compound, space group, system, method, result
FeCdGe2As4, "I-4, No. 82", -, LDA, magnetic moment 0.4 μB/atom
C2H6Hg2O6S2, "C2/c, No. 15", at 1.5 GPa, r²SCAN+D4, computed band gap 3.5 eV